LDA predicts that hexagonal scandium(III) oxide (Sc2O3) (P6_3/mmc) has a formation energy of -3.8 eV/atom. Experiment gives Sc2O3 (Ia-3) a formation enthalpy of -1906.7 kJ/mol (298 K). PBEsol predicts that tetragonal Hf2RhPt3 (P4mm) has a formation energy of -0.9 eV/atom. r²SCAN gives Li3Au4Zn (P4/mmm) a formation energy of -0.5 eV/atom. AM05 predicts that VGe2 (P6222) has a formation energy of -0.3 eV/atom. PBEsol predicts that orthorhombic SrEuIr4Ge4 (Cmmm) has a formation energy of -0.7 eV/atom. PBEsol gives orthorhombic InAl3P3As (Pmm2) a formation energy of -0.4 eV/atom. vdW-DF-cx gives tetradymite Bi2Te2S (remark: doubtful: it includes the strain energy of another functional's geometry) a formation energy of -0.3 eV/atom. r²SCAN gives rhombohedral Mg2Cd2S3Se (R3m) a formation energy of -1.2 eV/atom. vdW-DF2 gives tetragonal Mg2Pt4Zn2B (I4/mmm) a formation energy of -0.5 eV/atom. r2SCAN+rVV10 predicts that monoclinic Mg5CdTe6 (Pm) (remark: doubtful: it includes the strain energy of another functional's geometry) has a formation energy of -0.9 eV/atom. PET-MAD-S 1.6+D3(BJ) (machine-learned potential) gives C2Br4S2 (P21/c) (remark: doubtful: it relaxed to a cell whose proportions differ from the given one's by over 8%) a formation energy of 0.1 eV/atom. LDA gives trigonal Co3Ag2Cu3 (P3m1) (remark: doubtful: it includes the strain energy of another functional's geometry) a formation energy of 0.2 eV/atom. r²SCAN predicts that Sn5PbS2Se4 (C2/m) has a formation energy of -0.4 eV/atom. r²SCAN gives tetragonal KRb3Mg4Bi4 (I4mm) a formation energy of -0.6 eV/atom. PBEsol+D3 predicts that monoclinic Ba2LaBiO6 (C2/m) has a formation energy of -2.6 eV/atom. r2SCAN+rVV10 gives rhombohedral Zr3C2 (R-3m) a formation energy of -0.9 eV/atom. SOGGA predicts that Sn3GeS4 (Pm) (remark: doubtful: it includes the strain energy of another functional's geometry) has a formation energy of -0.4 eV/atom. SCAN+rVV10 predicts that trigonal TiTa2WN4 (P3m1) has a formation energy of -1.2 eV/atom. PBEsol gives tetragonal Li2TeBr4I2 (I4/m) a formation energy of -0.9 eV/atom. LDA predicts that trigonal Ge3S5Te (P31m) has a formation energy of -0.3 eV/atom. PET-MAD-S 1.6 (machine-learned potential) gives tetragonal AgTl2AsTe2 (I-4m2) a formation energy of -0.1 eV/atom. rVV10 gives ZrTaSnTe6 (P3m1) a formation energy of -0.3 eV/atom. LDA gives orthorhombic Ca3SiO (Imma) a formation energy of -1.8 eV/atom. RPA@r2SCAN gives trigonal CaRhO6Br (P312) a formation energy of -0.8 eV/atom.